Simulation summary

At the rMS-RPBEl level, cubic CrAl in Fd-3m, no. 227 ((110) in-plane biaxial strain of +1.5%) shows a max. atomic spin moment m_s of 2.773 μ_B, an E_strained − E_unstrained of 4.456 meV per atom and a direction-averaged in-plane stress σ_ip (positive for tension) of 3.351 GPa. According to PBEsol, orthorhombic MnFe8Ni3 in Pmmm, no. 47 has a density of states within about 0.4 eV of the Fermi energy of 1.105 states/eV per atom, a spin polarization P close to the Fermi level of -30.42 %, a VRH shear modulus G of 75.76 GPa, an E_VRH of 201.1 GPa, a max. atomic spin moment m_s of 2.885 μ_B and a Poisson's ratio from the Hill-averaged bulk and shear moduli of 0.327. At the PBEsol level, Ta3Ru4Zn in R-3m shows a cell length a of 4.375 Å, a c lattice constant of 21.53 Å, a density of 14.13 g/cm3 and an average nearest-neighbor distance ⟨d_NN⟩ of 2.650 Å. At the r2SCAN level, monoclinic Y6Si2PTe3 in C2/m, no. 12 ((001) in-plane biaxial strain of +2%) shows a cell volume per atom of 28 Å³ per atom. According to PBEsol, Sc3IrZn2 in I4/mmm has a calculated bandgap of 0.0 eV. According to r2SCAN, rhombohedral HfSn3S7Se in R3m, no. 160 has a cell volume per atom of 24 Å³ per atom. According to HSE06+BSE, orthorhombic IF5 in Cmc21, no. 36 has a binding energy of the lowest zero-momentum exciton of 2.920 eV, a lowest bright exciton energy of 3.694 eV and a refractive index at 589 nm including excitonic effects of 1.607. According to HSE06, 9R-BaGeO3 has a cell volume per atom of 13 Å³ per atom.